Computed values

- Y6BiO12 (R-3), -1.6% uniaxial strain along [0001]: LDA density of states within about 0.4 eV of the Fermi energy 0.575 states/eV per atom
- CdSnGe2As4 (No. 82): r²SCAN density of states within about 0.4 eV of the Fermi energy 0.395 states/eV per atom, maximum zone-centre phonon frequency ω_max of the modelled cell 235.8 cm⁻¹
- CrFe2ScN (No. 123): HSE06 density of states within about 0.4 eV of the Fermi energy 0.351 states/eV per atom, spin polarisation near the Fermi level -20.46 %, largest single-site spin moment (m_max) 3.010 Bohr magnetons
- CdGdPtGe2 (No. 22): PBEsol+SOC density of states within about 0.4 eV of the Fermi energy 0.689 states/eV per atom, largest single-site spin moment (m_max) 6.708 Bohr magnetons, maximum on-site orbital magnetic moment (absolute value) 0.140 Bohr magnetons
- La4Cu2LiZnSi4 (No. 44): HSEsol density of states within about 0.4 eV of the Fermi energy 0.412 states/eV per atom
- Zr3Sn (No. 221): PBEsol density of states within about 0.4 eV of the Fermi energy 1.227 states/eV per atom, maximum zone-centre phonon frequency ω_max of the modelled cell 206.7 cm⁻¹
- Pt4Au (No. 12): PBEsol density of states within about 0.4 eV of the Fermi energy 1.244 states/eV per atom, maximum zone-centre phonon frequency ω_max of the modelled cell 191.8 cm⁻¹
- CrCuSi2Te6 (R3): r2SCAN+D3(BJ) density of states within about 0.4 eV of the Fermi energy 0.453 states/eV per atom, spin polarisation near the Fermi level -0.06 %, maximum zone-centre phonon frequency ω_max of the modelled cell 477.4 cm⁻¹, largest single-site spin moment (m_max) 3.218 Bohr magnetons, excess enthalpy over a mechanical mixture of R-3 CrSiTe3 and R-3 CuSiTe3 18.51 meV/atom